Calculated properties

formula  space group  case  functional  remark  result
Cu2Sb  P4/nmm  r2SCAN structure  PBEsol + Boltzmann transport with a constant mean free path  the same calculation in r2SCAN missed its lab check  nH(295 K) from the magnitude of the mean Hall coefficient 7.03 ×10²² cm⁻³; Hall mobility per nm of mean free path at 295 K 0.786 cm² V⁻¹ s⁻¹
La-substituted polar orthorhombic Hf0.5Zr0.5O2 with La on 6.25% of cation sites and 1.56% of the O sites vacant to compensate it  -  (111) thin film under -1% biaxial strain, one quasirandom Hf15Zr15La2O63 supercell  r2SCAN+rVV10  -  Z*(La), mean 4.32 e; Z*(Hf), mean 5.23 e; Z*(Zr), mean 5.29 e; Z*(O), mean -2.64 e